1. NaBS2 (space group Pmc21): PBE formation energy -0.64 eV per atom
2. Pd<sub>4</sub>S<sub>5</sub>F<sub>3</sub> (space group No. 44): PBE formation energy -0.32 eV per atom
3. Pt<sub>3</sub>Cd<sub>3</sub>ZnSn (space group No. 25): PET-OMat-S (machine-learned potential) formation energy -0.17 eV per atom
4. Sr<sub>2</sub>AlTaS<sub>6</sub> (space group No. 12): MACE-MPA-0 (machine-learned potential) formation energy -1.36 eV per atom
5. Mg<sub>2</sub>HfZrO<sub>6</sub> (space group No. 225): PBEsol formation energy -2.59 eV per atom
6. Hg<sub>2</sub>Zn<sub>2</sub>Se<sub>3</sub>Te (space group No. 6): PET-OMAD-S (machine-learned potential) formation energy -0.36 eV per atom
7. Co2Ga (space group Cmmm): PBEsol formation energy 0.00 eV per atom
8. GaAl2Sb3 (space group P3m1): revPBE+D3(BJ) (remark: doubtful: it includes the strain energy of another functional's geometry) formation energy -0.02 eV per atom